First-principles data

With DFT-HSE06, we obtain for P_Si at the ZrSi2(010)/Si(001) interface (impurity sheet density 1.69×10¹⁴ cm⁻²) (remark: an idealized interface; the same calculation in r2SCAN failed its lab check) a shift of the electron barrier (doped less clean) of -0.05 eV.
Calculations on I4/mmm Li2CN2(101) on Pnna BiTaO4(010) with r²SCAN+rVV10 with HSE06 band edges yield a valence offset (film less substrate) of 1.29 eV and a conduction offset (film less substrate) of 2.00 eV.